HSE06 hybrid DFT run on orthorhombic BeHg2Te3 (100) (Cmc2_1, orthorhombic), 13.1 Å slab finished: calculated Eg^dir = 1.800 eV